Simulation summary

AsBa4ISe2 in P2/m was studied in HSE06 (remark: without LO-TO splitting), where its top zone-centre optical mode equals 139 cm⁻¹. Within HSE12, A15 IrMo3 (uniaxial [111] strain of +2%) is found to have a density of electronic states g(E) within roughly 0.2 eV on either side of the Fermi level of 0.715 states/eV per atom, an E_strained − E_unstrained of 4.806 meV atom⁻¹ and a uniaxial stress (tension positive) of 4.705 GPa. LiBrF4 in I-4 was studied in r2SCAN+D3(BJ)-ATM, where its ε_s equals 5. AlB2N3 in Imm2 (uniaxial [010] strain of -1%) was studied in r2SCAN, where its cell volume per atom equals 7 A^3/atom. Mg5S4Te in I-4m2 (+2.25% biaxial strain in (001), no Poisson relaxation) was studied in LDA, where its calculated min. direct gap equals 1.718 eV. Within LDA, GaLaNPd in P4/nmm is found to have a cell volume per atom of 17 A^3/atom. Mg3RhSc4 in P4/mmm was studied in HSE06 (remark: doubtful), where its magnetic moment per atom equals 0.0 μB per atom. Within PBEsol, Cu5Si in Cmmm is found to have a density of electronic states g(E) within roughly 0.2 eV on either side of the Fermi level of 0.308 states/eV per atom, a shear modulus (VRH average) of 58.70 GPa, a VRH Young's modulus of 157.9 GPa, a ν (Hill average) of 0.345, a polycrystalline longitudinal elastic wave velocity v_l of 5.442 km s⁻¹ and a polycrystalline shear wave velocity of 2.649 km s⁻¹. In6BiSb2Te2Se in C2/m was studied in r2SCAN, where its cell volume per atom equals 29 A^3/atom. Within PBEsol, Cd2Pb2STe3 in P3m1 (on the lattice of Cd2Hg2STe3) (remark: without LO-TO splitting) is found to have a top zone-centre optical mode of 299 cm⁻¹. Within rev-vdW-DF2, Hf2O8SiTi in I-4m2 (under 6 GPa) is found to have a calculated band-gap energy of 3.8 eV. Rb4SSe in R-3m was studied in PBEsol, where its formation energy equals -1.0 eV per atom. Within revTPSS, BiCoIn2Sn in P3m1 is found to have a density of electronic states g(E) within roughly 0.2 eV on either side of the Fermi level of 0.589 states/eV per atom. Within PBEsol, Al2Ga3InSb6 in C222 is found to have a polycrystalline longitudinal elastic wave velocity v_l of 4.144 km s⁻¹, a polycrystalline shear wave velocity of 2.345 km s⁻¹ and a Debye characteristic temperature from elastic data of 250.8 K. Within r2SCAN+rVV10, Mn3S2Te2Zn in Pm (shear strain of +1.2% between the [001] and [010] directions) is found to have a magnetic moment per atom of 0.0 μB per atom. CuSe2Y in P3m1 was studied in r2SCAN, where its cell volume per atom equals 23 A^3/atom. La2NiAg in P4/mmm was studied in r2SCAN, where its density equals 7.449 g/cm³, its average nearest-neighbour interatomic distance equals 3.124 Å, its length of lattice vector a equals 3.636 Å, its lattice parameter c equals 7.493 Å and its avg. NN distance at the La site (13 neighbors) equals 3.335 Å. CaO5Ti2 in C2 was studied in MACE-MPA-0 (machine-learned potential), where its lowest ω_opt(Γ) (< 0 if imaginary) equals -76.52 cm⁻¹. Ag7Pd in Fm-3m was studied in HSE06, where its lowest ω_opt(Γ) (< 0 if imaginary) equals 70.34 cm⁻¹. Mg2CdHgTe4 in P3m1 (+1% biaxial strain in the (0001) plane) was studied in HSE06, where its length of lattice vector a equals 4.656 Å, its lattice parameter c equals 14.91 Å, its density equals 5.170 g/cm³, its average nearest-neighbour interatomic distance equals 2.826 Å, its minimum distance from Te to its nearest neighbors equals 2.807 Å and its largest Te–ligand distance in the first coordination shell equals 2.854 Å. Within PBEsol, HfV4Zr in F-43m is found to have a cell volume per atom of 16 A^3/atom. Ag2CoCuN2Sr4 in I4/mmm was studied in BEEF-vdW, where its density of electronic states g(E) within roughly 0.2 eV on either side of the Fermi level equals 0.447 states/eV per atom, its near-E_F spin polarization equals -20.62 % and its largest local spin magnetic moment μ_spin equals 1.459 μB. CdHg4Mg2Te7 in R3m was studied in mTASK, where its hole effective mass m_h* harmonically averaged over directions equals 0.148 m_e. Zr2V3Ir in R-3m was studied in r2SCAN+rVV10, where its cell volume per atom equals 16 A^3/atom. YScV2O8 in I-4 (+0.75% biaxial strain in the (001) plane) was studied in HSE06, where its calculated band-gap energy equals 4.1 eV. Within PBEsol, CaO2PbS in P4mm is found to have a lowest ω_opt(Γ) (< 0 if imaginary) of 94.14 cm⁻¹. GaInN4Y2 in Amm2 was studied in PET-MAD-S 1.6 (machine-learned potential), where its shear modulus (VRH average) equals 38.77 GPa, its VRH Young's modulus equals 105.5 GPa, its maximum phonon frequency at Γ (simulation cell) equals 606.9 cm⁻¹, its ν (Hill average) equals 0.361, its polycrystalline longitudinal elastic wave velocity v_l equals 5.690 km s⁻¹ and its polycrystalline shear wave velocity equals 2.652 km s⁻¹. GaIn3S3Te in Pm (+0.5% (001) biaxial strain) was studied in PET-MAD-S 1.6 (machine-learned potential), where its E_strained − E_unstrained equals 0.201 meV atom⁻¹ and its average in-plane stress (σ_xx + σ_yy)/2 (tensile > 0) equals 0.240 GPa. Cd6SSe2Te3 in P3m1 was studied in PBEsol, where its cell volume per atom equals 30 A^3/atom. Within HSE06, WMoPt2 in Pmmm (on the lattice of WMoRh2) is found to have a calculated band-gap energy of 0.0 eV. LiO2Sc in R-3m was studied in LDA, where its formation energy equals -3.1 eV per atom. Within HSE06, Pb3S2Se in P4/mmm is found to have a calculated band-gap energy of 0.8 eV.